r2SCAN meta-GGA gives B replacing N (B(N)) in AlN (aluminum nitride) (remark: the spin is unsure; this charge state isn't settled) a m_loc(B), q = +3, PAW-sphere projection of 0.26 μB, a m_loc(B), q = +1, PAW-sphere projection of 0.94 μB, a m_loc(B), q = 0, PAW-sphere projection of 0.62 μB and a m_loc(B), q = -1, PAW-sphere projection of 0.31 μB.